WC run on tetragonal WPd5Cu4(110) (space group P4/mmm, No. 123), film thickness 7.9 Å (remark: doubtful: it includes the strain energy of another functional's geometry) finished: surface energy γ = 2.17 J/m²
PBEsol run on monoclinic Ca2LaTaO6(010) (space group C2/m, No. 12), film thickness 8.8 Å (remark: doubtful: the cells may differ in a second way, such as a distortion that only some of them made, so their differences needn't come from the stated change) finished: surface energy γ = 1.30 J/m²
r2SCAN run on trigonal Mg2Pd3Sb(11-20) (space group P-3m1, No. 164), film thickness 9.1 Å finished: surface energy γ = 0.87 J/m²
LDA run on tetragonal Sr2NiO3Cl(100) (space group P4/nmm, No. 129), film thickness 3.8 Å (remark: doubtful: it includes the strain energy of another functional's geometry) finished: surface energy γ = 1.01 J/m²
LDA run on Cs2PdS2 (space group Immm), (010) surface, 18.4 Å film finished: surface energy γ = 0.61 J/m²
LDA run on orthorhombic Hg3STe2(010) (space group Cmc21, No. 36), film thickness 7.7 Å (remark: doubtful: it includes the strain energy of another functional's geometry) finished: surface energy γ = 0.22 J/m²
PET-MAD-S 1.6 (machine-learned potential) run on monoclinic Tl2Cu2HfS4(010) (space group C2/m, No. 12), film thickness 7.4 Å finished: surface energy γ = 0.46 J/m²
LDA run on monoclinic Zr2N2O(001) (space group C2/m, No. 12), film thickness 12.2 Å (remark: doubtful: it includes the strain energy of another functional's geometry) finished: surface energy γ = 1.01 J/m²